Computed values

When a nearest-neighbor Ag_Zn–N_O pair in zincite (ZnO) (charge 0, spin 1, about C1 symmetry, nucleus: Zn with 3 O at 1.95 to 1.98 Å and 1 N at 1.97 Å, 1.97 Å from the atom with the most spin) is calculated with HSE06 (remark: the ground state is unsure), the eQV_zz/h (⁶⁷Zn) is 5.61 MHz, the quadrupolar asymmetry parameter η_Q is 0.46, the Voronoi spin population of the atom is 0.023 electrons, the site-projected net spin of s character (PAW sphere) is -0.006 electrons, the integrated p spin density inside the atomic PAW sphere is -0.002 electrons and the integrated d spin density inside the atomic PAW sphere is 0.029 electrons.
When interstitial oxygen just below the iridium (111) surface (the most weakly bound atom of an adsorbed layer of 15.5 O atoms/nm² (9 per cell), with the others left on the surface, most stable site 2.15 to 4.3 Å deep) is calculated with rev-vdW-DF2, the maximum displacement d_max of any host atom in response to all O in the supercell is 0.45 Å and the O-induced host strain energy (supercell total for all O atoms) is 2.66 eV.
We ran HSE06 on a nearest-neighbor Ge_Si–Se_Si pair in Si-I (charge +1, spin 1/2, about C3v symmetry, nucleus: Si with 3 Si at 2.34 to 2.35 Å and 1 Se at 2.51 Å, 4.21 Å from the atom with the most spin, mean of 3 alike) (remark: probably depends on the cell's size; the isotropic part lacks core polarization) and found that its isotropic ²⁹Si hyperfine parameter A_iso is -17.8 MHz and its A_dip(²⁹Si) (A∥ = A_iso + 2A_dip) is -11.1 MHz.
When a gain peak (mostly the bend of OH bonded to Al and In) in the infrared difference spectrum (after less before, reacting groups only, field normal to the surface, 20 cm-1 line width) of the step O-AlCl2* + H2O → O-AlCl(OH)* + HCl (earlier: AlCl3 monomer binds at O-H and loses Cl as HCl) on amorphous InGaZnO4 with 6.9 OH per nm² (1.2 nm² cell) is calculated with r²SCAN+rVV10 (remark: such values missed their lab check in r2SCAN+rVV10; one small patch, and a learned potential made the glass; noisy force constants; the product may have lower forms), the ω_harm is 1140 cm^-1.
We ran PBEsol ΔSCF on r²SCAN+rVV10 geometries on a C atom (in C7H9Mn; bonded to 2 H and 2 C) of the adsorbed product of the step O-H* + Mn(EtCp)2 → O-Mn(EtCp)* + EtCpH on α-cristobalite SiO2(101) with 4.9 single silanols per nm² (coverage 0.61 per nm²) (remark: not checked against measurements; the free molecule's spin state is unsure; the product may have lower forms) and found that its ΔBE(C 1s) vs. gas-phase CH4 (reference C bonded to 4 H) is -0.72 eV.
When Gd substituting for Hf at the 180° domain wall on (110) in ferroelectric orthorhombic (Pca2_1) HfO2 (with the tetragonal pattern reversed and the polar layers in register, charge -1, defect at (0, 0, 0) of the non-polar parent's cell, one defect per 73 Å² of wall, wall moving with oxygen crossing the cation plane) is calculated with LDA on r²SCAN+rVV10 geometries (remark: not checked against measurements; depends on the cell's width), the pristine-wall migration barrier for the same area of wall is 0.271 eV.
We ran r²SCAN on the P_i defect in IrSi (space group Pnma) (another low site, P takes a site of Si and pushes that atom out, P next to 6 Ir and 2 Si, host Si displaced off the lattice sites, 0.06 Å from the nearest ideal Si site) (remark: rough, from a coarse k-mesh) and found that its trace of the relaxation volume tensor is 13.9 Å³.
We ran HSE06 on r²SCAN+rVV10 geometries on a vacuum-separated HfO2 (100) slab containing 5 cation planes and constructed from the antipolar orthorhombic structure (space group Pbca) (indexed on a 10.0 × 5.2 × 5.0 Å cell, bare) (remark: not checked against measurements; it may have no barrier to the lower form; only metastable) and found that its γ_surf (mean of both faces) is 2.00 J/m², its energy above the bulk monoclinic (P21/c) polymorph is 714.2 meV per cation and its size of the vacuum-level shift from one face to the other is 0.26 eV.
We ran optB88-vdW//rev-vdW-DF2 on H2O* → OH* + H* on EtCp-precovered Ru(10-15) (1.8 EtCp/nm²) (1.69 nm² cell) (remark: the same calculation in rev-vdW-DF2 missed its lab check on clean surfaces' barriers; any barrier to entering the layer is left out) and found that its E_TS relative to the gas-phase reactant is -0.13 eV.
We ran PBEsol on HSE06 geometries on a nearest-neighbor F_O–La_Zr pair in HfZrO4 (space group Pc) (polar orthorhombic phase, Hf and Zr in alternate (001) planes, charge -1, spin 1/2, on the O site with 1 Hf and 2 Zr at a mean 2.11 Å, about C1 symmetry, nucleus: Zr with 7 O at 2.07 to 2.22 Å, 3.3 Å from the atom with the most spin) (remark: hardly checked against measurements for such a metal; this charge is never the stable one; the orbital term is left out, and may be large; the isotropic part lacks core polarization) and found that its Zr-91 spin-dipolar hyperfine constant A_dip (A∥ = A_iso + 2A_dip) is -4.66 MHz.
When P21/c Hf0.5Zr0.5O2 co-doped with 6.25% Al on the cation sublattice and 3.12% H on the anion sublattice (stress-free, one quasi-random Hf15Zr15Al2O62H2 cell) is calculated with GGA-PBEsol (remark: not checked against measurements), the energy relative to the polar orthorhombic Pca2_1 phase is -47.5 meV per formula unit.
We ran transition-state theory on RPBE with PBEsol's prefactor on a single Pt adatom at a close-packed step of Ta(110) (remark: the same calculation in r2SCAN+rVV10 missed its lab check on barriers) and found that its hopping rate per path along the step edge, at its foot, at 25 °C is 510 s⁻¹, its hopping rate per path along the step edge, at its foot, at 100 °C is 42000 s⁻¹, its hopping rate per path along the step edge, at its foot, at 250 °C is 6.3e+06 s⁻¹ and its hopping rate per path along the step edge, at its foot, at 400 °C is 1e+08 s⁻¹.
We ran r²SCAN+rVV10 on a surface Al atom (bonded to F and 3 N; 1.7 Å below the adsorbate-free surface's top heavy atom; one of 2 alike) beside intact adsorbed WF6 on AlN (0001) face with adsorbed fluorine (F/top-layer Al atomic ratio = 0.75) (coverage 1.00 per nm²) (remark: the slab has an unscreened polarization field; a bond of the surface opens) and found that its interatomic distance between bonded Al and F atoms is 1.65 Å, its smallest bonded Al–N distance is 1.91 Å and its maximum bond distance r_max(Al–N) is 1.92 Å.
When one N2 molecule in amorphous SnO2 is calculated with r²SCAN on r²SCAN+rVV10 geometries (remark: not checked against measurements; a learned potential made the glass; for the intact gas, which may also react with the glass; in some cells a lower path may be missing, or what the saddle joins is unconfirmed, or the top is approximate, as no saddle converged), the median permeation activation energy E_P (5 cells, maximum along the most favorable pathway through the glass, measured from the free gas) is 5.19 eV and the median migration energy E_m of 5 model cells (deepest site to the peak of the lowest-barrier path across the glass) is 3.13 eV.
When an O atom (bonded to 2 In and 2 Ga; 2.91 Å from the defect) at interstitial H (charge +1; as a hydroxyl; nearest metals Ga at 2.5 Å, In at 2.6 Å, In at 2.9 Å, Ga at 3.1 Å and Ga at 3.2 Å) in non-crystalline In-Ga oxide of metal composition In:Ga = 1:1 is calculated with LAK on r²SCAN geometries (remark: such values missed their lab check; a learned potential made the glass; the sign means little, as η is near 1), the nuclear quadrupole coupling constant C_Q of ¹⁷O is -2.25 MHz.
We ran r²SCAN on an O atom (bonded to 3 Ga; 3.71 Å from the defect) at interstitial H (charge -1; as a hydroxyl; nearest metals Ga at 2.5 Å, In at 2.7 Å, Ga at 2.8 Å, Ga at 3.0 Å and In at 3.1 Å) in non-crystalline In-Ga oxide of metal composition In:Ga = 1:2 (remark: such values missed their lab check; a learned potential made the glass; metals trap two of the electrons, and in HSE06 such forms are almost never as stable as charge +1) and found that its nuclear quadrupole coupling constant C_Q of ¹⁷O is 5.81 MHz and its η_Q is 0.19.
When the reaction Sn(OCH3)4* → Sn vacancy + Sn(OCH3)4(g) at a top Sn atom (originally bonded to 6 F) on SnF4(001) surface (1.65 nm² cell) is calculated with RPBE//r²SCAN+rVV10 (remark: not checked against measurements; a state may be metastable), the desorption energy of the etching product is 0.88 eV.
We ran ωB97X-D3(BJ) on the gas-phase reaction Mo(CO)5 + Si(OH)(CH3)(OSiH3)2 → MoH(OSi(CH3)(OSiH3)2)(CO)5 (second reactant: a molecular model of a silanol beside a methyl; surface modeled: a low-k organosilicate) (remark: the path may end in a higher isomer of the product) and found that its ΔZPVE from reactants to products is -4.4 kJ mol⁻¹.
When an ordered monolayer of the alkyne C10H18 (R-C≡CH → RCC* + ½ H2, R = octyl) on clean Al(111) (4.84 molecules per nm², 1 per cell) is calculated with optB88-vdW on rev-vdW-DF2 geometries (remark: not checked against measurements; a thicker slab binds a little more weakly), the ΔE_rxn per molecule (vs uncoated surface + gas, negative if favourable) is -1.41 eV.
We ran rev-vdW-DF2//r²SCAN+rVV10 on the etch reaction 1/2 Sc2O3(s) + 3 Hhfac(g) → Sc(hfac)3(g) + 1.5 H2O(g) of bulk crystalline Sc2O3 (space group Ia-3) (remark: only r2SCAN+rVV10 has a lab check's verdict; the last uptake includes an O atom's return to its site) and found that its energy of the overall reaction per atom removed is -0.47 eV.
When a nearest-neighbor Mg_Ga–Zn_Ga pair in monoclinic Ga2O3 (charge -1, spin 1/2, on the Ga site with 4 O at a mean 1.84 Å and the Ga site with 6 O at a mean 2.00 Å, about C1 symmetry, nucleus: Ga with 6 O at 1.94 to 2.10 Å, 3.4 Å from the atom with the most spin) is calculated with DD-PBE0 on HSE06 geometries (remark: the isotropic part lacks core polarization), the isotropic hf interaction constant a of ⁶⁹Ga is -10.3 MHz and the ⁶⁹Ga anisotropic hyperfine parameter b (A∥ = a + 2b) is 0.41 MHz.
We ran DD-PBE0 on HSE06 geometries on N on O's site next to O on N's site in Si2N2O (space group Cmc21) (charge -1, spin 1/2, about C1 symmetry, nucleus: N with 2 Si at 1.61 to 1.62 Å, part of the defect, 4.41 Å from the atom with the most spin) (remark: this charge is never the stable one) and found that its ¹⁴N isotropic hyperfine coupling constant is 0.04 MHz, its ¹⁴N dipolar HFCC A_dip (A∥ = A_iso + 2A_dip) is 0.13 MHz, its ¹⁴N nuclear quadrupole coupling constant is 0.97 MHz and its Voronoi spin population of the atom is 0.002 electrons.
When an O atom (bonded to 3 In and 1 Zn; 3.23 Å from the defect) at an O vacancy (charge 0; the missing O was bonded to 1 In and 3 Zn; nearest metals In at 1.9 Å, Zn at 2.0 Å, Zn at 2.3 Å, Zn at 2.4 Å and In at 2.9 Å) in amorphous In-Zn oxide (In:Zn = 1:1) is calculated with r²SCAN (remark: such values missed their lab check; a learned potential made the glass; it may ionize in a larger cell), the nuclear quadrupole coupling constant C_Q of ¹⁷O is 3.99 MHz and the η_Q is 0.60.
We ran r²SCAN on N vacancy close to the GaN(1-100)/SiO2 interface (0.5 Å into the GaN from interface 1) (remark: one site in one model; shallow levels aren't counted; the defect moves or rebonds away from this site; includes a wider rearrangement of the stack; the carrier is trapped on other atoms nearby) and found that its lowest-energy charge state with the Fermi level at the GaN CBM is 0.00 e.